{"formula": "hydroxylated m-HfO2(-111) (2.3 terminal OH and 2.3 μ-OH per nm²)", "case": "band of the O-H stretch of hydrogen-bonded OH bonded to two Hf (the lower in wavenumber of 2 such; one mode per cell) at the reacting site after the step O-H* + O-Hf(OH)3* → (O)2Hf(OH)2* + H2O (earlier: HfCl4 binds at O-H and loses Cl as HCl, then H2O replaces the grafted group's Cl with OH, releasing HCl (three times)), cell area 1.3 nm²", "xc": "PBEsol", "remark": "the product may have lower forms", "mean bond length ⟨r⟩ of the stretching bonds [Å]": 1.031}
{"formula": "hydroxylated α-cristobalite SiO2(101) (single silanols, 4.9 OH/nm²)", "case": "band of the antisymmetric C-H stretch of CH3 bonded to Si (6 modes per cell) at the reacting site before the step O-SiMe3* + Al2Me6 → O-Al2Me5* + SiMe4 (earlier: SiMe3(NMe2) binds at O-H and loses NMe2 as HNMe2), cell area 1.6 nm²", "xc": "PBEsol", "mean bond length ⟨r⟩ of the stretching bonds [Å]": 1.104}
{"formula": "hydroxyl-terminated α-Al2O3(0001) (15.3 μ-OH/nm²)", "case": "band of the Al-O stretch of OH bonded to two Al and Zn (one mode per cell) at the reacting site after the step O-SiMe3* + ZnEt2 → O-ZnEt* + SiMe3Et (earlier: SiMe3(NMe2) binds at O-H and loses NMe2 as HNMe2), cell area 1.4 nm²", "xc": "rev-vdW-DF2", "remark": "the product may have lower forms", "mean bond length ⟨r⟩ of the stretching bonds [Å]": 1.828}
{"formula": "OH-terminated amorphous InGaZnO4 (6.9 OH nm⁻²)", "case": "band of the Mo-O stretch of O bonded to Ga and Mo (mixed with the Ga-O stretch of O bonded to Ga and Mo; one mode per cell) at the reacting site after the step O-H* + MoO2Cl2 → O-MoO2Cl* + HCl, cell area 1.2 nm²", "xc": "rev-vdW-DF2", "remark": "one small patch, and a learned potential made the glass; the product may have lower forms", "mean bond length ⟨r⟩ of the stretching bonds [Å]": 1.843}